Y2PtGa in P21/m was studied in r2SCAN meta-GGA, where its ΔEf equals -1.03 eV per atom.
Within r2SCAN meta-GGA, the (101) surface of Hf2Ge in I4/mcm is found to have a surface energy of 2.12 J/m2.